Computed values

crystal, symmetry, system, functional, remark, result
ordered ZrSe₁.₅S₁.₅, "Pm, No. 6", "isolated sheet, number of layers: 2", PBE0@PBE, "doubtful: the step to a band edge, which was taken from another method's bands, may not hold here", calculated bandgap 1.93 eV
FeCoSi₄ (112̄0) surface, "R3̄m, No. 166", 5.6 Å slab, DFT-PBEsol, doubtful, mean density of states in a window of roughly ±0.2 eV centred on E_F 0.546 states/eV per atom
SrBiO₂Br (100) surface, "Cmcm, No. 63", 8.8 Å slab, hybrid DFT (HSE06), -, calculated smallest direct gap 2.353 eV
ordered GaP₀.₆As₀.₄ (112̄0) surface, "R3m, No. 160", 7.8 Å slab, DFT-PBEsol, -, CBM depth below vacuum 4.17 eV